formula, space group, case, method, result
L12 ScAl₃, -, -, r2SCAN+rVV10, volume 17 Å³ per atom
orthorhombic InVO₄, -, -, evGW0 from r2SCAN, least direct gap by evGW0 5.83 eV
Co₃Rh, "P-6m2, #187", -, r2SCAN, volume 12 Å³ per atom
Ti₃Co₂Ga₃, "P4/mmm, #123", -, r2SCAN, largest atomic moment 1.08 μB; magnetisation 0.00 T; size of the spin polarisation at Fermi level 0.00 %; lead of parallel spins over the best other order -28 meV per magnetic atom
Ti₂AgBe₂, "P4/mbm, #127", (001) facet, r2SCAN, surface energy 2.3 J/m²
Sr₃In₂P₄, "Pnnm, #58", (101) facet, r2SCAN, surface energy 0.7 J/m²
Sr₆YGa(BO₃)₆, "R-3, #148", -, r2SCANh, volume 12 Å³ per atom
ordered TiGe₀.₇₅Si₀.₂₅, "P2₁/m, #11", -, "a learned potential, quasi-harmonic to first order, on a structure that the potential relaxed and DFT didn't", mean linear thermal expansion at 300 K by a learned potential 9.5 10⁻⁶/K; mean linear thermal expansion from 300 to 1000 K by a learned potential 10.3 10⁻⁶/K; mean Grüneisen parameter at 300 K by a learned potential 1.60; thermal pressure coefficient at 300 K by a learned potential 3.79 MPa/K
scheelite-type EuMoO₄, -, (001) facet, r2SCAN+U, surface energy 0.6 J/m²
In₄GeBi₂Te, "I-42m, #121", -, r2SCAN+rVV10, density 6.38 g/cm³; energy above competing phases 15 meV/atom; cohesive energy 2.88 eV/atom; states at Fermi level 0.00 per eV per atom
Ta₅Ga₃, "I4/mcm, #140", (110) facet, r2SCAN, surface energy 2.5 J/m²
ZrVO₄, "P2/c, #13", (010) facet, r2SCAN+U+rVV10, surface energy 1.1 J/m²